| Crystal | Symmetry | Theory | Result |
|---|---|---|---|
| BaPd3Ga4 | P4/mmm | HSE | elastic constant C33 98.28 GPa; elastic constant C44 20.94 GPa; isotropic Poisson ratio (VRH) 0.393 |
| As2LaMg2 | P-3m1, trigonal | GGA-PBEsol | elastic constant C33 105.3 GPa; elastic constant C44 51.17 GPa; isotropic Poisson ratio (VRH) 0.254; polycrystalline longitudinal sound velocity 4.970 km/s; transverse wave speed cT in a polycrystalline solid 2.856 km/s; θD^el 329.4 K |